Computed values

1. α-cristobalite SiO2(101) with 4.9 single silanols per nm², reaction O-AlMe2* + MeOH → O-AlMe(OMe)* + CH4 (co-reactant's ligand exchange; following O-H* + AlMe3 → O-AlMe2* + CH4; the grafted Al is bonded to one O and one OH of the surface), 1.63 nm² cell: r²SCAN+rVV10 (remark: not checked against measurements) reactant E_ad (negative for exothermic adsorption) -1.05 eV, E_rxn (non-interacting reactants to non-interacting products) -1.02 eV, overall reaction energy at the most favourable site found (isolated reactants → isolated products) -1.94 eV, relative energy of the adsorbed product state before desorption (separated reactants = 0) -1.34 eV, ΔE for desorption of the volatile product 0.32 eV